## gas-phase reaction Zr(MeCp)(OiPr)3 → Zr(MeCp)(OiPr)2 + OiPr
a collision-limit estimate on PBE0-D3(BJ) results
remark: not checked against measurements
common logarithm of an upper bound on the high-pressure-limit rate constant in s⁻¹ at 200 °C: -28.2
common logarithm of an upper bound on the high-pressure-limit rate constant in s⁻¹ at 300 °C: -19.7
common logarithm of an upper bound on the high-pressure-limit rate constant in s⁻¹ at 400 °C: -13.8

## the gas-phase reaction Mn(dmamp)2 → Mn(dmamp) + dmamp, dmamp: 1-dimethylamino-2-methyl-2-propoxo
a collision-limit estimate on PBE0-D3(BJ) results
remark: not checked against measurements; the functionals disagree widely
common logarithm of an upper bound on the high-pressure-limit rate constant in s⁻¹ at 200 °C: -22.8
common logarithm of an upper bound on the high-pressure-limit rate constant in s⁻¹ at 300 °C: -15.0
common logarithm of an upper bound on the high-pressure-limit rate constant in s⁻¹ at 400 °C: -9.5

## gas-phase reaction Zr(MeCp)2Me(OMe) → Zr(MeCp)2(OMe) + Me
a collision-limit estimate on r²SCAN-D4//PBE0-D3(BJ) results
remark: not checked against measurements
common logarithm of an upper bound on the high-pressure-limit rate constant in s⁻¹ at 200 °C: -6.6
common logarithm of an upper bound on the high-pressure-limit rate constant in s⁻¹ at 300 °C: -2.3
common logarithm of an upper bound on the high-pressure-limit rate constant in s⁻¹ at 400 °C: 0.8

## the gas-phase reaction TaCl5(AsH3) → TaCl5 + AsH3
a collision-limit estimate on ωB97M-V//PBE0-D3(BJ) results
remark: not checked against measurements
common logarithm of an upper bound on the high-pressure-limit rate constant in s⁻¹ at 200 °C: 12.8

## gas-phase reaction In(Me-amd) → In + Me-amd, Me-amd: N,N'-dimethylacetamidinato
a collision-limit estimate on ωB97M-V//PBE0-D3(BJ) results
remark: not checked against measurements; spin-orbit coupling is treated only roughly
common logarithm of an upper bound on the high-pressure-limit rate constant in s⁻¹ at 200 °C: -18.1
common logarithm of an upper bound on the high-pressure-limit rate constant in s⁻¹ at 300 °C: -12.1
common logarithm of an upper bound on the high-pressure-limit rate constant in s⁻¹ at 400 °C: -7.9

## gas-phase reaction TaBr5 → TaBr4 + Br
a collision-limit estimate on CCSD(T)//PBE0-D3(BJ) results
remark: not checked against measurements
common logarithm of an upper bound on the high-pressure-limit rate constant in s⁻¹ at 200 °C: -12.8
common logarithm of an upper bound on the high-pressure-limit rate constant in s⁻¹ at 300 °C: -7.6
common logarithm of an upper bound on the high-pressure-limit rate constant in s⁻¹ at 400 °C: -4.0

## gas-phase reaction SbEt3 → SbEt2 + Et
a collision-limit estimate on r²SCAN-D4//PBE0-D3(BJ) results
remark: not checked against measurements
common logarithm of an upper bound on the high-pressure-limit rate constant in s⁻¹ at 200 °C: -3.0
common logarithm of an upper bound on the high-pressure-limit rate constant in s⁻¹ at 300 °C: 1.1
common logarithm of an upper bound on the high-pressure-limit rate constant in s⁻¹ at 400 °C: 3.9

## gas-phase reaction SnHCl3 → SnCl3 + H
a collision-limit estimate on r²SCAN-D4//PBE0-D3(BJ) results
remark: not checked against measurements
common logarithm of an upper bound on the high-pressure-limit rate constant in s⁻¹ at 200 °C: -13.7
common logarithm of an upper bound on the high-pressure-limit rate constant in s⁻¹ at 300 °C: -8.4
common logarithm of an upper bound on the high-pressure-limit rate constant in s⁻¹ at 400 °C: -4.6

## gas-phase reaction ScCl2(OMe) → ScCl2 + OMe
a collision-limit estimate on ωB97M(2)//PBE0-D3(BJ) results
remark: not checked against measurements
common logarithm of an upper bound on the high-pressure-limit rate constant in s⁻¹ at 200 °C: -36.7
common logarithm of an upper bound on the high-pressure-limit rate constant in s⁻¹ at 300 °C: -27.2
common logarithm of an upper bound on the high-pressure-limit rate constant in s⁻¹ at 400 °C: -20.5

## the gas-phase reaction HfF4(PMe3) → HfF4 + PMe3
a collision-limit estimate on CCSD(T)//PBE0-D3(BJ) results
remark: not checked against measurements
common logarithm of an upper bound on the high-pressure-limit rate constant in s⁻¹ at 200 °C: 8.3
common logarithm of an upper bound on the high-pressure-limit rate constant in s⁻¹ at 300 °C: 10.0
common logarithm of an upper bound on the high-pressure-limit rate constant in s⁻¹ at 400 °C: 11.1

## gas-phase reaction MoOCl3 → MoCl3 + O
a collision-limit estimate on ωB97M-V//PBE0-D3(BJ) results
remark: not checked against measurements
common logarithm of an upper bound on the high-pressure-limit rate constant in s⁻¹ at 200 °C: -45.6
common logarithm of an upper bound on the high-pressure-limit rate constant in s⁻¹ at 300 °C: -34.7
common logarithm of an upper bound on the high-pressure-limit rate constant in s⁻¹ at 400 °C: -27.1

## gas-phase reaction Ti(NMe2)2(OiPr)2 → Ti(NMe2)2(OiPr) + OiPr
a collision-limit estimate on ωB97M-V//PBE0-D3(BJ) results
remark: not checked against measurements; unsure, as CCSD(T) disagrees
common logarithm of an upper bound on the high-pressure-limit rate constant in s⁻¹ at 200 °C: -25.6
common logarithm of an upper bound on the high-pressure-limit rate constant in s⁻¹ at 300 °C: -17.5
common logarithm of an upper bound on the high-pressure-limit rate constant in s⁻¹ at 400 °C: -11.8

## gas-phase reaction Pt(tfac)2 → Pt(tfac) + tfac, tfac: trifluoroacetylacetonato
a collision-limit estimate on ωB97M-V//PBE0-D3(BJ) results
remark: not checked against measurements
common logarithm of an upper bound on the high-pressure-limit rate constant in s⁻¹ at 200 °C: -27.7
common logarithm of an upper bound on the high-pressure-limit rate constant in s⁻¹ at 300 °C: -18.9
common logarithm of an upper bound on the high-pressure-limit rate constant in s⁻¹ at 400 °C: -12.7

## gas-phase reaction GeCl3(OSiH3) → GeCl3 + OSiH3
a collision-limit estimate on CCSD(T)//PBE0-D3(BJ) results
remark: not checked against measurements
common logarithm of an upper bound on the high-pressure-limit rate constant in s⁻¹ at 200 °C: -29.9
common logarithm of an upper bound on the high-pressure-limit rate constant in s⁻¹ at 300 °C: -21.5
common logarithm of an upper bound on the high-pressure-limit rate constant in s⁻¹ at 400 °C: -15.5

## gas-phase reaction BFCl2 → BCl2 + F
a collision-limit estimate on r²SCAN-D4//PBE0-D3(BJ) results
remark: not checked against measurements
common logarithm of an upper bound on the high-pressure-limit rate constant in s⁻¹ at 200 °C: -56.7
common logarithm of an upper bound on the high-pressure-limit rate constant in s⁻¹ at 300 °C: -43.8
common logarithm of an upper bound on the high-pressure-limit rate constant in s⁻¹ at 400 °C: -34.7

## gas-phase reaction TiF4(NCMe) → TiF4 + MeCN, NCMe: acetonitrile
a collision-limit estimate on PBE0-D3(BJ) results
remark: not checked against measurements
common logarithm of an upper bound on the high-pressure-limit rate constant in s⁻¹ at 200 °C: 11.7
common logarithm of an upper bound on the high-pressure-limit rate constant in s⁻¹ at 300 °C: 12.6